Computed values

When CrVMoO6 (chromium vanadium molybdenum oxide) (P4_2nm, #102) is calculated with r2SCAN+U, the mean electron effective mass is 1.10 m_e.
When Na4GaBr5 (sodium gallium bromide) (C2/m, #12) is calculated with r2SCAN+rVV10, the mean electron effective mass is 1.00 m_e.